Si2N• dangling-bond center near the nitrided SiO$_2$/Si(001) interface, 1.9 Å into the amorphous SiO2 from interface 2, total charge -1, reaction: N-H → bare N + H in a nearby bond | HISS (remark: one path at one site in one model; not checked against measurements) | energy of the transition state relative to the neutral passivated site alone and an electron at the conduction edge of Si 3.83 eV